DFT results

[rev-vdW-DF2] β-phase Si3N4 (0001) surface with areal densities of 6.0 NH2/nm² and 6.0 NH/nm², band of the antisymmetric N-H stretch of weakly hydrogen-bonded NH2 bonded to Si (7 modes per cell) at the reacting site before the step N-H* + MoCl5 → N-MoCl4* + HCl, 1.5 nm² per periodic cell: avg. bond length (stretching bonds) = 1.021 Å
[rev-vdW-DF2] hydroxylated α-cristobalite SiO2(101) (single silanols, 4.9 OH/nm²), band of the O-H stretch of OH bonded to Si (the lower in wavenumber of 2 such; one mode per cell) at the reacting site after the step Hf-O-H* + HfCl4 → Hf-O-HfCl3* + HCl (earlier: HfCl4 binds at O-H and loses Cl as HCl, then H2O replaces the grafted group's Cl with OH, releasing HCl (three times)), 1.6 nm² per periodic cell (remark: the product may have lower forms): avg. bond length (stretching bonds) = 0.978 Å
[rev-vdW-DF2] Si(100)-(2×1) surface made up of H–Si–Si–NH2 dimers with all NH2 groups on one side of the row, band of the Si-N stretch of NH bonded to Mo and Si (mixed with the Mo-N stretch of NH bonded to Mo and Si; motion of the slab's own bonds; one mode per cell) at the reacting site after the step N-H* + MoO2Cl2 → N-MoO2Cl* + HCl, 1.2 nm² per periodic cell (remark: the product may have lower forms): avg. bond length (stretching bonds) = 1.786 Å
[PBEsol] clean Ge(001)-2×1, band of the Ge-Si stretch of SiH2 bonded to Ge and Si (one mode per cell) at the reacting site after the step Si2H6(g) → Si2H5* + H* (at neighbouring atoms of two dimers in one row (bare Ge and bare Ge)), 2.6 nm² cell (remark: the product may have lower forms): avg. bond length (stretching bonds) = 2.383 Å
[rev-vdW-DF2] OH-covered monoclinic HfO2(-111) (2.3 terminal OH nm⁻², 2.3 bridging OH nm⁻²), band of the O-H stretch of OH bonded to Hf (one mode per cell) at the reacting site before the step O-H* + MoO2Cl2 → O-MoO2Cl* + HCl, 1.3 nm² per periodic cell: avg. bond length (stretching bonds) = 0.972 Å
[r2SCAN+rVV10] AlN(10-10), with one F on each top Al and one H on each top N, band of the Al-F stretch of F bonded to Al (one mode per cell), 0.9 nm² per periodic cell: avg. bond length (stretching bonds) = 1.664 Å, Cartesian harmonic force constant k coupling the two atoms along their bond = 24.8 eV/Å², relative weight of the specified vibration in the band = 80 %
[r2SCAN+rVV10] diamond(111) with one C–H bond at each surface C atom, band of the C-H stretch of CH bonded to three C (3 modes per cell) at the reacting site after the step C-H* + SiMe3(NMe2) → C-SiMe3* + HNMe2, 0.9 nm² per periodic cell (remark: the product may have lower forms): avg. bond length (stretching bonds) = 1.089 Å, Cartesian harmonic force constant k coupling the two atoms along their bond = 29.8 eV/Å²
[rev-vdW-DF2] clean AlAs(110), band of the Al-As stretch of AsH bonded to Al and C (mixed with the motion of the slab's own bonds; one mode per cell) at the reacting site after the step AsH2C(CH3)3(g) → AsHC(CH3)3* + H* (at two bonded surface atoms (bare Al and bare As)), 1.4 nm² per periodic cell (remark: the product may have lower forms): avg. bond length (stretching bonds) = 2.486 Å